sapphire (aluminum oxide), C_Al–Si_Al complex, q = +2, point group C3 | HSE06 at r2SCAN's lattice | average C–O bond length (3 bonds of the defect C, 80-site supercell, single k-point): 1.293 angstrom | average Si–O bond length (3 bonds of the defect Si, 80-site supercell, single k-point): 1.772 angstrom
α-quartz silica, As_Si–C_Si complex, q = +1, point group C1 | DFT-r2SCAN | ⟨d(C–O)⟩ over 3 O neighbors of the defect C: 1.283 angstrom | total spin magnetic moment: 0 μB